Computed values

Compound  Theory  Remark  Valence band offset (AgInS₂ relative to CdSiAs₂) [eV]  Conduction band offset (AgInS₂ relative to CdSiAs₂) [eV]
AgInS₂(110) [I4̄2d]/CdSiAs₂(110) [I4̄2d] interface  r²SCAN+rVV10 with HSE06 band edges  not checked against measurements  -0.74  -0.74